1. Ca₃Te₂Se [Immm], electrons: r2SCAN + SOC Seebeck coefficient at 300 K and a carrier concentration of 1e+18 cm⁻³ -490 μV/K, Seebeck coefficient at 300 K and a carrier concentration of 1e+19 cm⁻³ -295 μV/K, Seebeck coefficient at 300 K and a carrier concentration of 1e+20 cm⁻³ -122 μV/K, Seebeck coefficient at 300 K and a carrier concentration of 1e+21 cm⁻³ -29 μV/K
2. ZrSe₅ [Cmcm]: HSE06 + SOC intrinsic Scc(300 K) 89 μV/K, intrinsic Scc(600 K) 65 μV/K, intrinsic Scc(900 K) 45 μV/K
3. Ca3SeS2 [P-3m1], at 300 K: r2SCAN wavenumber below which vibrational modes carry 50% of the heat current 95 1/cm, wavenumber below which vibrational modes carry 90% of the heat current 179 1/cm
4. CuLaSrS₃ [Pnma]: r2SCAN formation energy per atom -1.98 eV atom⁻¹